DFT results

compound	space group	functional	remark	result
rhombohedral MgCd3S3Se	R3m, rhombohedral	PBEsol	-	formation energy -0.79 eV atom⁻¹
hexagonal BeInAs	P6_3/mmc, hexagonal	PET-MAD-S 1.6 (machine-learned potential)	-	G_VRH 16.24 GPa; E_VRH 42.67 GPa; elastic stiffness constant C11 120.7 GPa; elastic stiffness constant C12 43.06 GPa; elastic stiffness constant C13 18.87 GPa; elastic stiffness constant C33 29.74 GPa
orthorhombic CuAuNa2O4	Amm2, orthorhombic	PBEsol+U	doubtful: the gap is so narrow that the bands may be inverted	CBM effective mass 0.84 m0
tetragonal Sn2CdMgO4	P4mm, tetragonal	PBE	-	orientationally averaged effective hole mass (harmonic average) 1.430 m0